hydrogen-covered silicon (001)-2×1 surface containing rebonded SB steps, reaction SiCl2(g) + H* → SiHCl2* (insertion in a surface bond) at a surface Si atom that is rebonded to a step, periodic surface cell, 4.73 nm²; transition-state theory on rev-vdW-DF2//r²SCAN+rVV10 (remark: not checked against measurements); common logarithm of the barrier-crossing frequency per free site, in s⁻¹, from the gas at 1 Torr and 400 °C 0.4; common logarithm of the barrier-crossing frequency per free site, in s⁻¹, from the gas at 1 Torr and 600 °C 0.7; common logarithm of the barrier-crossing frequency per free site, in s⁻¹, from the gas at 1 Torr and 800 °C 0.9; common logarithm of the barrier-crossing frequency per free site, in s⁻¹, from the gas at 1 Torr and 1000 °C 1.1; log10[k(400 °C)/s⁻¹], starting from the adsorbed state 6.9; log10[k(600 °C)/s⁻¹], starting from the adsorbed state 8.1
α-quartz SiO2(0001) with 9.7 F per nm², etch step (*O)2SiF2 + COF2(g) → (*O)SiF3 + *OCOF (COF2 breaking the Si-O back bond), 1.44 nm² cell; transition-state theory on RPBE//r²SCAN+rVV10 (remark: r2SCAN+rVV10 missed its lab check on barriers); log10 of the elementary-step rate per free surface site in s⁻¹ from the gas at p = 1 Torr and T = 25 °C -52.3; log10 of the elementary-step rate per free surface site in s⁻¹ from the gas at p = 1 Torr and T = 250 °C -29.7; log10 of the elementary-step rate per free surface site in s⁻¹ from the gas at p = 1 Torr and T = 600 °C -17.6
bare Si0.5Ge0.5(001)-2×1 surface, reaction PH3(g) → PH2* + H* (dissociative adsorption) at the two atoms of one dimer (bare Si and bare Si), periodic surface cell, 2.46 nm²; transition-state theory on HSE06-D3(BJ)//r²SCAN+rVV10 (remark: r2SCAN+rVV10 missed its lab check on barriers; one random arrangement of the alloy); common logarithm of the barrier-crossing frequency per free site, in s⁻¹, from the gas at 1 Torr and 800 °C 4.7; common logarithm of the barrier-crossing frequency per free site, in s⁻¹, from the gas at 1 Torr and 1000 °C 4.5; log10[k(400 °C)/s⁻¹], starting from the adsorbed state 6.1; log10[k(600 °C)/s⁻¹], starting from the adsorbed state 7.6; log10[k(800 °C)/s⁻¹], starting from the adsorbed state 8.5; log10[k(1000 °C)/s⁻¹], starting from the adsorbed state 9.1